{"compound": "Mg2HgZnO4", "space_group": "No. 38", "system": "(0 1 0) face, 15.9 Å film", "method": "revPBE+D3(BJ)", "remark": "doubtful: it includes the strain energy of another functional's geometry", "surface energy [J/m2]": 1.04}
{"compound": "Li2CoTiO4", "space_group": "No. 12", "system": "(0 1 0) face, 5.9 Å film", "method": "r2SCAN meta-GGA", "net magnetization [μB per atom]": 0.38}
{"compound": "Cd3Zn2S2Se3", "space_group": "No. 8", "method": "PET-OMAD-S (machine-learned potential)", "Voigt–Reuss–Hill shear modulus [GPa]": 20.56, "VRH Young's modulus [GPa]": 55.23}
{"compound": "pyrite-type platinum dibismuthide", "experiment": "band gap 0 eV (β, a metal, no gap)", "method": "RPBE", "calculated bandgap energy [eV]": 0.00}
{"compound": "Ta2NbW5C2N6", "space_group": "No. 107", "method": "PET-OMAD-S (machine-learned potential)", "remark": "doubtful: it relaxed to a cell whose proportions differ from the given one's by over 8%", "Voigt–Reuss–Hill shear modulus [GPa]": 115.1, "VRH Young's modulus [GPa]": 308.2, "highest Γ-point phonon frequency of the simulation cell [cm⁻¹]": 732.5, "mixing energy relative to TaNb3CN3 and TaW3CN3 in the P4mm structure [meV atom⁻¹]": 26.09, "Poisson's ratio from the Hill-averaged bulk and shear moduli": 0.338, "aggregate compressional wave velocity V_P [km/s]": 5.684}
{"compound": "C14 TiMn2", "system": "Hf_Ti, 25% Hf", "method": "DFT-LDA", "density of electronic states g(E) within roughly 0.4 eV on either side of the Fermi level [states/eV per atom]": 1.290}
{"compound": "β-aluminum trifluoride", "system": "Cd_Al (site 1 of 2), 1 in 6", "experiment": "undoped AlF3 (R-3c): band gap 11.0 eV (approximate value)", "method": "DFT (PBE)", "calculated maximum gap around the Fermi energy [eV]": 6.345, "calculated E_gap (HOMO-LUMO) [eV]": 0.000}
{"compound": "InGaAl2P4", "space_group": "No. 115", "system": "Bi_P (next to 2 Al and 2 Ga), 25% Bi", "method": "PBE0@PBE", "calculated maximum gap around the Fermi energy [eV]": 1.420, "calculated E_gap (HOMO-LUMO) [eV]": 1.420}